Computed values

With MGGAC, we obtain for ordered CdSnP1.5Sb0.5 (C2, No. 5) a conduction-band effective mass of 0.11 mₑ. With RPA@r2SCAN, we obtain for hafnium tin oxide (HfSnO4) (I4_1/amd, No. 141) a ΔHf of -2.57 eV atom⁻¹.